First-principles data

AgIrCo<sub>2</sub> (Pmm2) was studied in GGA-PBEsol, where its volume per atom equals 13 Å3/atom.